Calculated properties

1,3-butadiene adsorbed on bare Cu(111) (coverage 1.14 per nm², intact) was studied in r²SCAN+rVV10, where its q_ads (Bader, net) equals -0.21 e and its work function shift upon adsorption equals -0.94 eV.

NH₃ on 4H-SiC(0001) terminated by one OH group per surface Si atom (coverage 1.02 per nm², intact) was studied in r²SCAN+rVV10 (remark: an idealized termination), where its q_ads (Bader, net) equals 0.07 e and its adsorption-induced vacuum level shift equals -0.59 eV.

H₂ on O-precovered Rh(111) (9.9 O/nm²) (1.01 nm² cell) was studied in rev-vdW-DF2 (remark: the search may have missed a lower arrangement of the layer), where its total net Bader charge summed over the adsorbate atoms equals 0.00 e, its adsorbate-induced work function change equals -0.01 eV and its highest harmonic vibrational frequency of the adsorbate equals 4273 1/cm.

HBr adsorbed on Ru(0001), with a quarter layer of O in hcp hollows (2×2) (coverage 0.99 per nm², intact) was studied in r²SCAN+rVV10 (remark: at best metastable, as a reacted form is lower in r2SCAN+rVV10), where its q_ads (Bader, net) equals 0.11 e and its work function shift upon adsorption equals -0.44 eV.

Within rev-vdW-DF2, AlHF adsorbed on RhAl(110) exposing both Al and Rh atoms (remark: a bond is so stretched that an adsorbate may be little more than its pieces) is found to have a total net Bader charge summed over the adsorbate atoms of 0.82 e, a ΔΦ upon adsorption (1 adsorbate per 1.01 nm²) of 0.36 eV and a highest harmonic vibrational frequency of the adsorbate of 1761 1/cm.

CH₃CCHCCH(ads) on Mo(321) was studied in rev-vdW-DF2, where its total net Bader charge summed over the adsorbate atoms equals -1.74 e, its ΔΦ upon adsorption (1 adsorbate per 1.11 nm²) equals -0.33 eV and its highest harmonic vibrational frequency of the adsorbate equals 2967 1/cm.

NH₃ adsorbed on the clean, buckled-dimer Ge(100)-p(2×2) surface (coverage 0.78 per nm², intact) was studied in r²SCAN+rVV10, where its q_ads (Bader, net) equals 0.15 e and its adsorption-induced vacuum level shift equals -0.72 eV.

cyclo[CH₂CH₂CH₂CH₂CH](ads) on Al₃Ta(110), Al-terminated was studied in rev-vdW-DF2, where its total net Bader charge summed over the adsorbate atoms equals -0.75 e, its ΔΦ upon adsorption (1 adsorbate per 1.4 nm²) equals 0.06 eV and its highest harmonic vibrational frequency of the adsorbate equals 2989 1/cm.